formula & symmetry & system & theory & remark & result \\
\hline
VBSe & R-3m & - & HSEsol & - & calculated band gap 0.0 eV \\
cerium vanadate & C2/c & in the unit cell of CeNbO4 & DFT (r2SCAN) & - & largest spin moment on one atom 0.866 μB \\
NbCu & P4/nmm & - & DFT-PBEsol & - & formation energy 0.2 eV per atom \\
monoclinic ferrocene (C10H10Fe) & - & at p = 1 GPa & r2SCAN+D3(BJ) & - & lattice constant a 5.526 Å; lattice constant b 7.863 Å; lattice constant c 9.637 Å; density 1.784 g/cm³; mean distance to the nearest neighbour 1.123 Å; shortest distance from Fe to its first shell of neighbours 2.026 Å \\
Ba2Ag2ZrSe4S & Cm & - & GW (G0W0@r2SCAN) & - & calculated band gap 1.0 eV \\
ZrP2O6H2 & P-3m1 & +1.6% biaxial strain parallel to (0001), zero out-of-plane strain & HSE06+D3 & - & mean distance to the nearest neighbour 1.524 Å; shortest distance from P to its first shell of neighbours 1.392 Å; longest distance from P to its first shell of neighbours 1.520 Å \\
Au4CuSn4 & I-42m & - & hybrid DFT (HSE06) & - & formation energy 0.0 eV per atom \\
MgZr2Pt4Zn & R-3m & R-3m chemical order, 100% hetero-pairs & DFT (r2SCAN) & - & calculated band gap 0.0 eV \\
MgB2GeO6 & R-3 & at p = 4 GPa & DFT-PBEsol & - & median energy of the optical transitions 11.61 eV \\
U2Mn & P6/mmm & - & DFT-PBEsol & - & longitudinal speed of sound in a polycrystal 4.300 km/s; transverse speed of sound in a polycrystal 2.518 km/s; elastic Debye temperature 330.4 K \\
Ni3Pd6Sn2Bi & P3m1 & - & SevenNet-l3i5 (machine-learned potential) & - & lowest optical phonon at the zone centre (negative if imaginary) 15.06 cm⁻¹ \\
Be2Zn2STe3 & R3m & +3.38% shear strain between [11-20] and [0001] & hybrid DFT (HSE06) & - & calculated smallest direct gap 1.673 eV; energy relative to the unstrained cell 2.490 meV/atom; shear stress 1.012 GPa \\
indium bismuthide & P-6m2 & - & DFT (r2SCAN) & doubtful: the k-mesh, or the interpolation on it, may be too coarse & density of states within about 0.2 eV of the Fermi level 0.513 states/eV per atom \\
CsAgCdS2 & I-4m2 & - & DFT (r2SCAN) & - & electron effective mass 0.26 electron masses \\
Ge3Si3N8 & R3 & -1.5% uniaxial strain along [0001] & DFT-PBEsol & - & hole mass (harmonic mean over directions) 1.363 m_e; energy relative to the unstrained cell 3.436 meV/atom; uniaxial stress, positive in tension -6.428 GPa \\
Ge6SnSi3C6 & Pm & -1% equibiaxial strain in (001) & hybrid DFT (HSE06) & - & calculated smallest direct gap 0.974 eV; energy relative to the unstrained cell 3.524 meV/atom; mean in-plane stress, positive in tension -3.963 GPa \\